Within r2SCAN meta-GGA, ScPd5Pt6 (space group Immm) is found to have a density of states at the Fermi energy of 1.30 per eV per atom.

Within r2SCAN meta-GGA, orthorhombic Sc-Zn-In compound ScZn2In (space group Cmcm, no. 63) is found to have a Sc 3d electron count per atom (filled states) of 2.3, a DOS-weighted average of E − EF over occupied Sc 3d states of -1.72 eV, a Zn 3d electron count per atom (filled states) of 10, a DOS-weighted average of E − EF over occupied Zn 3d states of -7.56 eV, an In 5s electron count per atom (filled states) of 1.4 and a DOS-weighted average of E − EF over occupied In 5s states of -5.98 eV.

orthorhombic Ca-Ga-Al compound Ca6GaAl2 (space group Immm, no. 71) was studied in r2SCAN meta-GGA, where its bulk modulus B equals 28 GPa.

Within r2SCAN meta-GGA, hexagonal tantalum metal (space group P6_3/mmc, no. 194) is found to have an average imaginary part of the interband relative permittivity (800–2500 nm) of 43.

Within r2SCAN meta-GGA, tetragonal magnesium iron cobalt phosphide (MgFeCoP2) (space group I-4m2, no. 119) is found to have an ε1 at 633 nm of -4.8 and an absorptive part ε2 of the complex permittivity for 633 nm light of 19.

Within r²SCAN+SOC, arsenopyrite-type RuAsS is found to have a valence-band spin-splitting energy of 0.00 meV, a valence-band spin-splitting coefficient α of 0.00 eV Å, a spin splitting ΔCB of 0.00 meV and a SOC-induced spin-splitting parameter α (conduction band) of 0.00 eV Å.

Within r2SCAN meta-GGA, orthorhombic Sc-Ru-Ga compound Sc2Ru2Ga (space group Immm, no. 71) is found to have a density of states at the Fermi energy of 0.56 per eV per atom.

tetragonal NdTeCl (space group P4/nmm, no. 129) was studied in r²SCAN+rVV10, where its shear modulus equals 34.0 GPa, its elastic modulus (E) equals 87.2 GPa, its Poisson's ratio (μ) equals 0.28, its ρ equals 6.29 g/cm³, its bulk modulus under hydrostatic loading equals 66.8 GPa and its universal anisotropy index (5G_V/GR + KV/KR − 6) equals 0.34.

Within r2SCAN meta-GGA, rhombohedral Sr-Ir-Pd-Ga compound SrIrPd2Ga4 (space group R-3m, no. 166) is found to have a mean atoms-in-molecules (AIM) charge on Sr of 1.37 e, a mean atoms-in-molecules (AIM) charge on Ir of -1.08 e, a mean atoms-in-molecules (AIM) charge on Pd of -0.72 e and a mean atoms-in-molecules (AIM) charge on Ga of 0.29 e.

SrCoF6 (space group R-3) was studied in r²SCAN+U, where its mean atoms-in-molecules (AIM) charge on Sr equals 1.78 e, its mean atoms-in-molecules (AIM) charge on Co equals 2.01 e and its mean atoms-in-molecules (AIM) charge on F equals -0.63 e.

Within r2SCAN meta-GGA, Zr2MnFe3 (space group R-3m) (remark: metallic, and in good metals electrons carry most of the heat) is found to have a B/G of 1.62, a longitudinal speed of sound of 5.73 km/s, a transverse elastic wave velocity vt of 3.33 km/s, an average speed of sound of 3.70 km/s, a ΘD of 445 K and a κL,min of 1.1 W m⁻¹ K⁻¹.

Within r²SCAN+U shifted to the HSE06 gap, monoclinic lithium cobalt oxide (LiCo2O4) (space group C2/c, no. 15) is found to have a calculated absorption onset energy minus bandgap of 0.11 eV, an E_onset (direct absorption, α = 10/μm) of 2.83 eV, an optical absorption coefficient for vertical transitions at a wavelength of 589 nm of 0.00 per μm and a photovoltaic efficiency limit of a 0.5 μm film from direct optical transitions of 9.0 %.